DFT results

When TiO2:Al,Ta (rutile, 1 Al_Ti + 1 Ta_Ti in 8 f.u.) (lowest arrangement found, (110) film clamped to the lattice of IrO2, space group Cm, the ideal rutile cell's axes a ≤ b, single domain at 0 K and fixed strain) is calculated with DFT-LDA (remark: the same calculation in r2SCAN+rVV10 missed its lab check; for one orientation of the dopants; seems to include a switch that may be irreversible; the cell is polar, so this may be a frozen ferroelectric's response; r2SCAN+rVV10 missed a lab check of how strain shifts anatase's soft mode; undoped rutile TiO2 comes out much too soft), the induced out-of-plane polarisation at a field of 1 MV/cm, in the softer sense is 24.22 μC/cm² and the energy density ∫E dP on charging to 1 MV/cm in the softer of the two out-of-plane directions is 7.54 J/cm³.

We ran DFT-LDA on the rutile polymorph of TiO2 ((111) film clamped to the lattice of SnO2, space group Cc, the ideal rutile cell's axes a ≤ b, single domain at 0 K and fixed strain) (remark: the same calculation in r2SCAN+rVV10 missed its lab check; the cell is polar, so this may be a frozen ferroelectric's response; r2SCAN+rVV10 missed a lab check of how strain shifts anatase's soft mode; undoped rutile TiO2 comes out much too soft) and found that its induced out-of-plane polarisation at a field of 1 MV/cm, in the softer sense is 15.87 μC/cm² and its energy density ∫E dP on charging to 1 MV/cm in the softer of the two out-of-plane directions is 8.46 J/cm³.

We ran r2SCAN+rVV10 with PBEsol's Born charges and ε∞ on SrTiO3 (perovskite, 4 f.u. cell, 3 Ba in place of Sr) (lowest arrangement found, (111) film at 0% biaxial strain, space group Pm, pseudocubic axes a ≤ b ≤ c, single domain at 0 K and fixed strain) (remark: this method missed its lab check; for one orientation of the dopants; seems to include a switch that may be irreversible; the cell is polar, so this may be a frozen ferroelectric's response; r2SCAN+rVV10 missed a lab check of how strain shifts anatase's soft mode; omits the quantum motion that keeps real SrTiO3 non-polar) and found that its induced out-of-plane polarisation at a field of 1 MV/cm, in the softer sense is 24.84 μC/cm² and its energy density ∫E dP on charging to 1 MV/cm in the softer of the two out-of-plane directions is 4.13 J/cm³.

When rutile TiO2 with 2 Al for Ti and 1 O vacancy in 8 formula units (lowest arrangement found, (110) film at 0% biaxial strain, space group Cm, the ideal rutile cell's axes a ≤ b, single domain at 0 K and fixed strain) is calculated with r2SCAN+rVV10 with PBEsol's Born charges and ε∞ (remark: this method missed its lab check; r2SCAN+rVV10 missed a lab check of how strain shifts anatase's soft mode; undoped rutile TiO2 comes out much too soft), the induced out-of-plane polarisation at a field of 1 MV/cm, in the softer sense is 2.85 μC/cm² and the energy density ∫E dP on charging to 1 MV/cm in the softer of the two out-of-plane directions is 1.47 J/cm³.

We ran DFT (PBEsol) on perovskite SrTiO3 ((110) film clamped to the lattice of SrIrO3, space group Cc, pseudocubic axes a ≤ b, single domain at 0 K and fixed strain) (remark: the same calculation in r2SCAN+rVV10 missed its lab check; seems to include a switch that may be irreversible; the cell is polar, so this may be a frozen ferroelectric's response; r2SCAN+rVV10 missed a lab check of how strain shifts anatase's soft mode; omits the quantum motion that keeps real SrTiO3 non-polar) and found that its induced out-of-plane polarisation at a field of 1 MV/cm, in the softer sense is 40.46 μC/cm² and its energy density ∫E dP on charging to 1 MV/cm in the softer of the two out-of-plane directions is 5.31 J/cm³.

We ran DFT-LDA on perovskite SrTiO3 with 1 La for Sr and 1 Al for Ti in 4 formula units (lowest arrangement found, (111) film at +2% biaxial strain, space group P1, pseudocubic axes a ≤ b ≤ c, single domain at 0 K and fixed strain) (remark: the same calculation in r2SCAN+rVV10 missed its lab check; functionals disagree on how polar it is; for one orientation of the dopants; the cell is polar, so this may be a frozen ferroelectric's response; r2SCAN+rVV10 missed a lab check of how strain shifts anatase's soft mode; omits the quantum motion that keeps real SrTiO3 non-polar) and found that its induced out-of-plane polarisation at a field of 1 MV/cm, in the softer sense is 11.55 μC/cm² and its energy density ∫E dP on charging to 1 MV/cm in the softer of the two out-of-plane directions is 4.92 J/cm³.

We ran r2SCAN+rVV10 with PBEsol's Born charges and ε∞ on rutile TiO2 with 2 Sc_Ti and 1 V_O per 8-f.u. cell (lowest arrangement found, (110) film at -2% biaxial strain, space group Imm2, the ideal rutile cell's axes a ≤ b, single domain at 0 K and fixed strain) (remark: this method missed its lab check; for one orientation of the dopants; r2SCAN+rVV10 missed a lab check of how strain shifts anatase's soft mode; undoped rutile TiO2 comes out much too soft) and found that its induced out-of-plane polarisation at a field of 1 MV/cm, in the softer sense is 1.42 μC/cm² and its energy density ∫E dP on charging to 1 MV/cm in the softer of the two out-of-plane directions is 0.71 J/cm³.

We ran DFT (PBEsol) on perovskite-structured GdScO3 ((001) film at +3% biaxial strain, space group Cc, pseudocubic axes a ≤ b, single domain at 0 K and fixed strain) (remark: not checked against measurements; r2SCAN+rVV10 missed a lab check of how strain shifts anatase's soft mode) and found that its induced out-of-plane polarisation at a field of 1 MV/cm, in the softer sense is 1.57 μC/cm² and its energy density ∫E dP on charging to 1 MV/cm in the softer of the two out-of-plane directions is 0.79 J/cm³.

When SrTiO3 (perovskite, 4 f.u. cell, 1 Hf in place of Ti) ((001) film at 0% biaxial strain, space group P1, pseudocubic axes a ≤ b, single domain at 0 K and fixed strain) is calculated with DFT (PBEsol) (remark: the same calculation in r2SCAN+rVV10 missed its lab check; for one orientation of the dopants; the cell is polar, so this may be a frozen ferroelectric's response; r2SCAN+rVV10 missed a lab check of how strain shifts anatase's soft mode; omits the quantum motion that keeps real SrTiO3 non-polar), the induced out-of-plane polarisation at a field of 1 MV/cm, in the softer sense is 5.24 μC/cm² and the energy density ∫E dP on charging to 1 MV/cm in the softer of the two out-of-plane directions is 2.80 J/cm³.

When SrTiO3 (perovskite, 4 f.u. cell, 1 Zr in place of Ti) ((001) film at +2% biaxial strain, space group P1, pseudocubic axes a ≤ b, single domain at 0 K and fixed strain) is calculated with r2SCAN+rVV10 with PBEsol's Born charges and ε∞ (remark: this method missed its lab check; for one orientation of the dopants; seems to include a switch that may be irreversible; the cell is polar, so this may be a frozen ferroelectric's response; r2SCAN+rVV10 missed a lab check of how strain shifts anatase's soft mode; omits the quantum motion that keeps real SrTiO3 non-polar), the induced out-of-plane polarisation at a field of 1 MV/cm, in the softer sense is 23.11 μC/cm² and the energy density ∫E dP on charging to 1 MV/cm in the softer of the two out-of-plane directions is 2.52 J/cm³.

When perovskite-structured SrTiO3 ((001) film at -0.5% biaxial strain, space group I4cm, pseudocubic axes a ≤ b, single domain at 0 K and fixed strain) is calculated with r2SCAN+rVV10 with PBEsol's Born charges and ε∞ (remark: this method missed its lab check; functionals disagree on whether it's polar; seems to include a switch that may be irreversible; the cell is polar, so this may be a frozen ferroelectric's response; r2SCAN+rVV10 missed a lab check of how strain shifts anatase's soft mode; omits the quantum motion that keeps real SrTiO3 non-polar), the induced out-of-plane polarisation at a field of 1 MV/cm, in the softer sense is 35.16 μC/cm² and the energy density ∫E dP on charging to 1 MV/cm in the softer of the two out-of-plane directions is 3.76 J/cm³.

We ran DFT (PBEsol) on TiO2:Al,Ta (rutile, 1 Al_Ti + 1 Ta_Ti in 8 f.u.) (lowest arrangement found, (001) film at 0% biaxial strain, space group Cm, the ideal rutile cell's axes a ≤ b, single domain at 0 K and fixed strain) (remark: the same calculation in r2SCAN+rVV10 missed its lab check; the cell is polar, so this may be a frozen ferroelectric's response; r2SCAN+rVV10 missed a lab check of how strain shifts anatase's soft mode; undoped rutile TiO2 comes out much too soft) and found that its induced out-of-plane polarisation at a field of 1 MV/cm, in the softer sense is 9.66 μC/cm² and its energy density ∫E dP on charging to 1 MV/cm in the softer of the two out-of-plane directions is 4.84 J/cm³.

When rutile TiO2 with 1 Mg for Ti and 1 O vacancy in 8 formula units (lowest arrangement found, (101) film clamped to the lattice of RuO2, space group P1, the ideal rutile cell's axes, single domain at 0 K and fixed strain) is calculated with r2SCAN+rVV10 with PBEsol's Born charges and ε∞ (remark: this method missed its lab check; for one orientation of the dopants; r2SCAN+rVV10 missed a lab check of how strain shifts anatase's soft mode; undoped rutile TiO2 comes out much too soft), the induced out-of-plane polarisation at a field of 1 MV/cm, in the softer sense is 6.71 μC/cm² and the energy density ∫E dP on charging to 1 MV/cm in the softer of the two out-of-plane directions is 3.34 J/cm³.

We ran DFT-LDA on rutile TiO2 ((101) film clamped to the lattice of WO2, space group P1, the ideal rutile cell's axes, single domain at 0 K and fixed strain) (remark: the same calculation in r2SCAN+rVV10 missed its lab check; r2SCAN+rVV10 missed a lab check of how strain shifts anatase's soft mode; undoped rutile TiO2 comes out much too soft) and found that its induced out-of-plane polarisation at a field of 1 MV/cm, in the softer sense is 10.00 μC/cm² and its energy density ∫E dP on charging to 1 MV/cm in the softer of the two out-of-plane directions is 5.03 J/cm³.

When NaCl-type MgO with 2 Be substituted for Mg per 16 formula units (one quasi-random cell, (001) film at 0% biaxial strain, space group Cm, pseudocubic axes a ≤ b, single domain at 0 K and fixed strain) is calculated with r2SCAN+rVV10 with PBEsol's Born charges and ε∞ (remark: not checked against measurements; r2SCAN+rVV10 missed a lab check of how strain shifts anatase's soft mode; r2SCAN+rVV10 misses the rise in permittivity seen in real (Be,Mg)O films), the induced out-of-plane polarisation at a field of 1 MV/cm, in the softer sense is 0.75 μC/cm² and the energy density ∫E dP on charging to 1 MV/cm in the softer of the two out-of-plane directions is 0.38 J/cm³.

We ran r2SCAN+rVV10 with PBEsol's Born charges and ε∞ on rutile-structured TiO2 with 1 aluminum substituted for titanium and 1 interstitially incorporated hydrogen per 8 formula units (lowest arrangement found, (110) film clamped to the lattice of SnO2, space group P1, the ideal rutile cell's axes a ≤ b, single domain at 0 K and fixed strain) (remark: this method missed its lab check; the cell is polar, so this may be a frozen ferroelectric's response; r2SCAN+rVV10 missed a lab check of how strain shifts anatase's soft mode; undoped rutile TiO2 comes out much too soft) and found that its induced out-of-plane polarisation at a field of 1 MV/cm, in the softer sense is 4.64 μC/cm² and its energy density ∫E dP on charging to 1 MV/cm in the softer of the two out-of-plane directions is 2.29 J/cm³.

We ran DFT-LDA on rutile TiO2 with 2 Al_Ti and 1 V_O per 16-f.u. cell (lowest arrangement found, (110) film clamped to the lattice of RuO2, space group Cm, the ideal rutile cell's axes a ≤ b, single domain at 0 K and fixed strain) (remark: the same calculation in r2SCAN+rVV10 missed its lab check; the rutile cell can't hold a distortion that may lower it; for one orientation of the dopants; the cell is polar, so this may be a frozen ferroelectric's response; r2SCAN+rVV10 missed a lab check of how strain shifts anatase's soft mode; undoped rutile TiO2 comes out much too soft) and found that its induced out-of-plane polarisation at a field of 1 MV/cm, in the softer sense is 5.49 μC/cm² and its energy density ∫E dP on charging to 1 MV/cm in the softer of the two out-of-plane directions is 2.76 J/cm³.

We ran DFT-LDA on SrTiO3 (perovskite, 8 f.u. cell, 4 Ca in place of Sr) (one quasi-random cell, (001) film at -2% biaxial strain, space group P42mc, pseudocubic axes a ≤ b, single domain at 0 K and fixed strain) (remark: the same calculation in r2SCAN+rVV10 missed its lab check; the perovskite cell's tilts and polarity may come from its cation order; for one orientation of the dopants; the cell is polar, so this may be a frozen ferroelectric's response; r2SCAN+rVV10 missed a lab check of how strain shifts anatase's soft mode; omits the quantum motion that keeps real SrTiO3 non-polar) and found that its induced out-of-plane polarisation at a field of 1 MV/cm, in the softer sense is 3.45 μC/cm² and its energy density ∫E dP on charging to 1 MV/cm in the softer of the two out-of-plane directions is 1.76 J/cm³.

When rock-salt MgO with 1 Be for Mg in 16 formula units ((111) film at -2% biaxial strain, space group Cm, pseudocubic axes a ≤ b ≤ c, single domain at 0 K and fixed strain) is calculated with DFT-LDA (remark: not checked against measurements; r2SCAN+rVV10 missed a lab check of how strain shifts anatase's soft mode; r2SCAN+rVV10 misses the rise in permittivity seen in real (Be,Mg)O films), the induced out-of-plane polarisation at a field of 1 MV/cm, in the softer sense is 0.83 μC/cm² and the energy density ∫E dP on charging to 1 MV/cm in the softer of the two out-of-plane directions is 0.41 J/cm³.

We ran DFT (PBEsol) on rutile-type TiO2 with 1 Si substituted for Ti per 8 formula units ((110) film at +2% biaxial strain, space group P1, the ideal rutile cell's axes a ≤ b, single domain at 0 K and fixed strain) (remark: the same calculation in r2SCAN+rVV10 missed its lab check; functionals disagree on how polar it is; for one orientation of the dopants; seems to include a switch that may be irreversible; the cell is polar, so this may be a frozen ferroelectric's response; r2SCAN+rVV10 missed a lab check of how strain shifts anatase's soft mode; undoped rutile TiO2 comes out much too soft) and found that its induced out-of-plane polarisation at a field of 1 MV/cm, in the softer sense is 20.13 μC/cm² and its energy density ∫E dP on charging to 1 MV/cm in the softer of the two out-of-plane directions is 5.61 J/cm³.

When rutile TiO2 with 1 Ge for Ti in 8 formula units ((110) film clamped to the lattice of RuO2, space group Cm, the ideal rutile cell's axes a ≤ b, single domain at 0 K and fixed strain) is calculated with DFT (PBEsol) (remark: the same calculation in r2SCAN+rVV10 missed its lab check; for one orientation of the dopants; seems to include a switch that may be irreversible; the cell is polar, so this may be a frozen ferroelectric's response; r2SCAN+rVV10 missed a lab check of how strain shifts anatase's soft mode; undoped rutile TiO2 comes out much too soft), the induced out-of-plane polarisation at a field of 1 MV/cm, in the softer sense is 16.19 μC/cm² and the energy density ∫E dP on charging to 1 MV/cm in the softer of the two out-of-plane directions is 5.21 J/cm³.

When perovskite-structured CaTiO3 ((001) film at +1% biaxial strain, space group P1, pseudocubic axes a ≤ b, single domain at 0 K and fixed strain) is calculated with r2SCAN+rVV10 with PBEsol's Born charges and ε∞ (remark: this method missed its lab check; functionals disagree on how polar it is; the cell is polar, so this may be a frozen ferroelectric's response; r2SCAN+rVV10 missed a lab check of how strain shifts anatase's soft mode; r2SCAN+rVV10 overestimates undoped CaTiO3's permittivity), the induced out-of-plane polarisation at a field of 1 MV/cm, in the softer sense is 12.28 μC/cm² and the energy density ∫E dP on charging to 1 MV/cm in the softer of the two out-of-plane directions is 5.64 J/cm³.

We ran DFT-LDA on rock-salt MgO with 4 Be for Mg in 16 formula units (one quasi-random cell, (001) film clamped to the lattice of NbN, space group P1, pseudocubic axes a ≤ b, single domain at 0 K and fixed strain) (remark: not checked against measurements; the rock-salt cell is far from its ideal form; r2SCAN+rVV10 missed a lab check of how strain shifts anatase's soft mode; r2SCAN+rVV10 misses the rise in permittivity seen in real (Be,Mg)O films) and found that its induced out-of-plane polarisation at a field of 1 MV/cm, in the softer sense is 0.75 μC/cm² and its energy density ∫E dP on charging to 1 MV/cm in the softer of the two out-of-plane directions is 0.38 J/cm³.

We ran DFT (PBEsol) on rutile TiO2 with 2 Ga_Ti and 1 V_O per 8-f.u. cell (lowest arrangement found, (101) film clamped to the lattice of IrO2, space group P1, the ideal rutile cell's axes, single domain at 0 K and fixed strain) (remark: the same calculation in r2SCAN+rVV10 missed its lab check; for one orientation of the dopants; r2SCAN+rVV10 missed a lab check of how strain shifts anatase's soft mode; undoped rutile TiO2 comes out much too soft) and found that its induced out-of-plane polarisation at a field of 1 MV/cm, in the softer sense is 8.46 μC/cm² and its energy density ∫E dP on charging to 1 MV/cm in the softer of the two out-of-plane directions is 4.40 J/cm³.